Computed values

otherwise H-covered Si(110), reaction Si3H8(g) → Si3H7* + H* (dissociative adsorption) at two bonded surface atoms (bare Si and bare Si), 1.25 nm² cell
functional: r²SCAN+rVV10
remark: not checked against measurements
reactant E_ad (negative for exothermic adsorption): -0.64 eV
reaction energy relative to the separated reactants: -2.52 eV

amorphous In-Ga-Zn-O (In:Ga:Zn = 2:1:1), O atom (bonded to 1 In, 2 Ga and 1 Zn; 2.78 Å from the defect) at an O vacancy (charge 0; the missing O was bonded to 2 Ga and 1 Zn; nearest metals Zn at 1.5 Å, Ga at 1.6 Å, Ga at 2.3 Å, Ga at 2.5 Å and Ga at 3.4 Å)
functional: DFT-r2SCAN
remark: such values missed their lab check; a learned potential made the glass
C_Q (e²qQ/h) of ¹⁷O: -3.25 MHz
η_Q: 0.79

rearranged configuration of F-bearing a-Al2O3 after F-for-O substitution (2.7 O nm⁻², 2 F per O), 1.11 nm² surface cell
functional: r²SCAN+rVV10
remark: one patch of a glass that a learned potential made
n_bb,broken per simulation cell: 0.0

gas-phase dissociative ionization e⁻ + HfCp(NH2)2 → Hf(NH2)2 + Cp⁺ + 2 e⁻
functional: r²SCAN-D4//ωB97X-D3(BJ)
remark: not checked against measurements; the spin-orbit correction may lower a closed shell slightly too much
thermochemical onset at 0 K: 12.79 eV

perovskite-type SrTiO3, (110)-oriented film under +3% biaxial strain, space group Cc
functional: r²SCAN+rVV10
remark: not checked against measurements
energy of the strained cell relative to the stress-free cell: 97.5 meV per formula unit
average biaxial stress (+ tensile, − compressive): 8.2 GPa

am-Ga2O3, O atom (bonded to 3 Ga; 2.96 Å from the defect) at interstitial H (charge -1; as H on metal; nearest metals Ga at 1.6 Å, Ga at 2.2 Å, Ga at 2.5 Å, Ga at 2.6 Å and Ga at 3.2 Å)
functional: HSE06 on r²SCAN geometries
remark: such values missed their lab check; a learned potential made the glass; usually not the lowest form at this charge; includes a lasting rearrangement of the glass
C_Q (e²qQ/h) of ¹⁷O: -5.16 MHz

one H2S molecule on free-standing monolayer h-BN with a triangular nine-atom hole (six B and three N) whose 9 rim atoms each carry one H
functional: r²SCAN+rVV10
zero-point energy shift of the penetration transition state relative to the free-gas limit: 0.059 eV

wurtzite AlN containing 16.7 at.% yttrium relative to total cations, (0001) thin film under -1% biaxial strain, one quasirandom Al40Y8N48 supercell, monodomain state
functional: r²SCAN+rVV10
remark: not checked against measurements
C11: 328 GPa
C12: 150 GPa
C13: 122 GPa
C33: 309 GPa
C44: 90 GPa